PdCo2Nb3Si3 (P3m1) / r2SCAN meta-GGA / computed band gap 0.00 eV